Simulation summary

Crystal & Symmetry & Functional & Density of electronic states g(E) within roughly 0.2 eV on either side of the Fermi level [states/eV per atom] \\
\hline
MgZr₃Pt₂CuAl₂ & Amm2 & r2SCAN+SOC & 0.346 \\
HfLi & P4/nmm & AM05 & 0.604 \\